Q: What does transition-state theory on optB88-vdW//r²SCAN+rVV10 give for the reaction MoO2Cl2 → MoO2Cl* + Cl* on aminated m-HfO2(001) with 3.8 bridging NH2/nm² and 3.8 bridging OH/nm² (surface cell area 1.06 nm², p = 10 Pa) (remark: r2SCAN+rVV10 missed its lab check on sticking probabilities; a lower path may exist; the product can fall back, so it assumes a further step that takes 1 s; the slab has a lower form)?
A: The log10 of the net turnover frequency in s⁻¹ at 150 °C, neglecting competing reactions is -5.9, the log10 of the net turnover frequency in s⁻¹ at 250 °C, neglecting competing reactions is -4.8, the log10 of the net turnover frequency in s⁻¹ at 350 °C, neglecting competing reactions is -5.1 and the log10 of the net turnover frequency in s⁻¹ at 450 °C, neglecting competing reactions is -6.3.

Task: estimate the transition-state theory on HSE06-D3(BJ)//r²SCAN+rVV10 result for the reaction Ru(chd)(CO)2* + H2 → Ru(chd)(CO)2(H2) (which leaves the surface) on amorphous Al2O3 with an OH density of 7.2 nm⁻², functionalized through Ru(chd)(CO)3 → Ru(chd)(CO)2* + CO, chd = cyclohexadiene (surface cell area 1.11 nm², p = 10 Pa) (remark: not checked against measurements; one patch of a glass that a learned potential made; the saddle may be that of another motion; the slab has a lower form).
Answer: log10 of the net turnover frequency in s⁻¹ at 150 °C, neglecting competing reactions -3.6, log10 of the net turnover frequency in s⁻¹ at 250 °C, neglecting competing reactions -2.1, log10 of the net turnover frequency in s⁻¹ at 350 °C, neglecting competing reactions -1.1 and log10 of the net turnover frequency in s⁻¹ at 450 °C, neglecting competing reactions -0.3

Q: What does transition-state theory on optB88-vdW//r²SCAN+rVV10 give for the reaction HfCp(NMe2)3 → Hf(C5H5)(NMe2)2* + NMe2* (HfCp(NMe2)3 = (cyclopentadienyl)tris(dimethylamido)hafnium) at a full inhibitor layer of butanethiol (bound by BuSH → C4H9S* + ½ H2; 6.1 per nm²) on bare W(110) (1.48 nm² cell, gas at 10 Pa) (remark: not checked against measurements; from a constrained structure, not a true saddle; the final products' energy is unknown; with estimated vibrations)?
A: The log10 of the net turnover frequency in s⁻¹ at 150 °C, neglecting competing reactions is -111.5, the log10 of the net turnover frequency in s⁻¹ at 250 °C, neglecting competing reactions is -91.5 and the log10 of the net turnover frequency in s⁻¹ at 350 °C, neglecting competing reactions is -78.0.

Task: estimate the transition-state theory on r²SCAN+rVV10 result for the reaction TiBr4 → TiBr3* + Br* at a full inhibitor layer of butanethiol (bound by BuSH → C4H9S* + ½ H2; 6.1 per nm²) on bare (111) face of copper (surface cell area 1.48 nm², p = 10 Pa) (remark: not checked against measurements; a product has no bond to the surface, and might desorb; an inhibitor lifts off the surface, over an unknown barrier; from a constrained structure, not a true saddle; includes a rearrangement of the surface; the inhibitors move aside, over an unknown barrier; the top may be a constrained point on the way into the layer; with estimated vibrations).
Answer: log10 of the net turnover frequency in s⁻¹ at 250 °C, neglecting competing reactions -15.3, log10 of the net turnover frequency in s⁻¹ at 400 °C, neglecting competing reactions -12.1 and log10 of the net turnover frequency in s⁻¹ at 550 °C, neglecting competing reactions -10.2

Q: What does transition-state theory on rev-vdW-DF2//r²SCAN+rVV10 give for the reaction C8H18O3P* + H2O → OctPO3H2 + OH* at a full inhibitor layer of octylphosphonic acid (bound by OctPO3H2 → PC8H18O3* + ½ H2; 5.7 per nm²) on bare (0001) face of ruthenium (surface cell area 1.57 nm², p = 10 Pa) (remark: r2SCAN+rVV10 missed its lab check on layers' densities and losses; a higher saddle may lie on the way; includes a rearrangement of the surface; other bonds change too)?
A: The log10 of the net turnover frequency in s⁻¹ at 150 °C, neglecting competing reactions is -27.3, the log10 of the net turnover frequency in s⁻¹ at 250 °C, neglecting competing reactions is -22.0, the log10 of the net turnover frequency in s⁻¹ at 350 °C, neglecting competing reactions is -18.5 and the log10 of the net turnover frequency in s⁻¹ at 450 °C, neglecting competing reactions is -15.9.

Task: estimate the transition-state theory on optB88-vdW//r²SCAN+rVV10 result for the reaction Ru(chd)(CO)2* + H2 → Ru(chd)(CO)2(H2) (which leaves the surface) on amorphous MoO3 with 4.1 OH per nm² (a model of molybdenum's native oxide), carrying the product of Ru(chd)(CO)3 → Ru(chd)(CO)2* + CO (surface cell area 1.46 nm², p = 10 Pa) (remark: not checked against measurements; a spin crossing wasn't calculated; its electronic state is in doubt; no saddle was found; one patch of a glass that a learned potential made; the barrier from the intact adsorbed state is unknown; the precursor's own reaction is doubtful).
Answer: log10 of the net turnover frequency in s⁻¹ at 150 °C, neglecting competing reactions -10.1, log10 of the net turnover frequency in s⁻¹ at 250 °C, neglecting competing reactions -6.7, log10 of the net turnover frequency in s⁻¹ at 350 °C, neglecting competing reactions -4.3 and log10 of the net turnover frequency in s⁻¹ at 450 °C, neglecting competing reactions -2.7

Task: estimate the transition-state theory on optB88-vdW//r²SCAN+rVV10 result for the reaction MoO2Cl2 → MoO2Cl* + Cl* at a full inhibitor layer of bis(dimethylamino)dimethylsilane (bound by SiMe2(NMe2)2 → SiC4H12N* + C2H6N*; 1.3 per nm²), less one molecule per cell, on bare cubic-phase TaN(100) with a distortion (surface cell area 1.54 nm², p = 10 Pa) (remark: not checked against measurements; its electronic state is in doubt; other bonds change too; the ideal slab's distortion is peculiar to this cell; with estimated vibrations).
Answer: log10 of the net turnover frequency in s⁻¹ at 250 °C, neglecting competing reactions 4.2, log10 of the net turnover frequency in s⁻¹ at 400 °C, neglecting competing reactions 4.0 and log10 of the net turnover frequency in s⁻¹ at 550 °C, neglecting competing reactions 3.6

Q: What does transition-state theory on HSE06-D3(BJ)//r²SCAN+rVV10 give for the reaction Ru(tmm)(CO)3 → Ru(tmm)(CO)2* + CO (Ru(tmm)(CO)3 = tricarbonyl(trimethylenemethane)ruthenium) on β-Si3N4(0001) with Cl and NH coverages of 6.0 and 6.0 nm⁻² (surface cell area 1.50 nm², p = 10 Pa) (remark: r2SCAN+rVV10 missed its lab check on sticking probabilities)?
A: The log10 of the net turnover frequency in s⁻¹ at 150 °C, neglecting competing reactions is -16.5, the log10 of the net turnover frequency in s⁻¹ at 250 °C, neglecting competing reactions is -13.2, the log10 of the net turnover frequency in s⁻¹ at 350 °C, neglecting competing reactions is -11.0 and the log10 of the net turnover frequency in s⁻¹ at 450 °C, neglecting competing reactions is -9.3.

Q: What does transition-state theory on r²SCAN+rVV10 give for the reaction Hf(NMe2)4 → C8H23HfN4* + H* (by C-H scission; Hf(NMe2)4 = tetrakis(dimethylamido)hafnium) at a full inhibitor layer of aniline (bound by aniline → aniline*; 1.3 per nm²) on bare Ir(111) (1.59 nm² cell, gas at 10 Pa) (remark: not checked against measurements; an unconfirmed saddle; assumes that the H is carried off; with estimated vibrations)?
A: The log10 of the net turnover frequency in s⁻¹ at 150 °C, neglecting competing reactions is 1.9, the log10 of the net turnover frequency in s⁻¹ at 250 °C, neglecting competing reactions is 0.3 and the log10 of the net turnover frequency in s⁻¹ at 350 °C, neglecting competing reactions is -0.9.

Q: What does transition-state theory on rev-vdW-DF2//r²SCAN+rVV10 give for the reaction Mo(CO)2(NO)* + H2 → MoH(CO)2(NO)* + H* (with that H on an atom that held the fragment) on amorphous TiO2 with 4.1 OH per nm², carrying the product of O-H* + Mo(MeCp)(CO)2(NO) → O-Mo(CO)2(NO)* + MeCpH (1.46 nm² cell, gas at 10 Pa) (remark: not checked against measurements; one patch of a glass that a learned potential made; the product can fall back, so it assumes a further step that takes 1 s; with estimated vibrations)?
A: The log10 of the net turnover frequency in s⁻¹ at 150 °C, neglecting competing reactions is -9.7, the log10 of the net turnover frequency in s⁻¹ at 250 °C, neglecting competing reactions is -9.8, the log10 of the net turnover frequency in s⁻¹ at 350 °C, neglecting competing reactions is -9.9 and the log10 of the net turnover frequency in s⁻¹ at 450 °C, neglecting competing reactions is -10.0.

Task: estimate the transition-state theory on optB88-vdW//r²SCAN+rVV10 result for the reaction C8H18O3P* + H2 → OctPO3H2 + H* at a full inhibitor layer of octylphosphonic acid (bound by OctPO3H2 + OH* → PC8H18O3* + H2O; 4.1 per nm²) on OH-terminated amorphous SiO2 (4.1 OH nm⁻²) (surface cell area 1.45 nm², p = 10 Pa) (remark: r2SCAN+rVV10 missed its lab check on layers' densities and losses; one patch of a glass that a learned potential made; the loss may only thin the layer; the reference surface relaxed to a lower form; the slab has a lower form).
Answer: log10 of the net turnover frequency in s⁻¹ at 150 °C, neglecting competing reactions -18.1, log10 of the net turnover frequency in s⁻¹ at 250 °C, neglecting competing reactions -12.4, log10 of the net turnover frequency in s⁻¹ at 350 °C, neglecting competing reactions -9.5 and log10 of the net turnover frequency in s⁻¹ at 450 °C, neglecting competing reactions -7.7

Q: What does transition-state theory on r²SCAN+rVV10 give for the reaction [C3H7O]* + Ru(tmm)(CO)3 → [C3H7O]Ru(tmm)(CO)2* + CO (Ru(tmm)(CO)3 = tricarbonyl(trimethylenemethane)ruthenium) at a full inhibitor layer of isopropanol (bound by iPrOH → C3H7O* + ½ H2; 5.0 per nm²), less one molecule per cell, on clean (100)-oriented TiN surface (surface cell area 1.78 nm², p = 10 Pa) (remark: not checked against measurements; from a constrained structure, not a true saddle; its electronic state is in doubt; other bonds change too; the final products' energy is unknown; with estimated vibrations)?
A: The log10 of the net turnover frequency in s⁻¹ at 150 °C, neglecting competing reactions is -37.7, the log10 of the net turnover frequency in s⁻¹ at 250 °C, neglecting competing reactions is -31.0 and the log10 of the net turnover frequency in s⁻¹ at 350 °C, neglecting competing reactions is -26.4.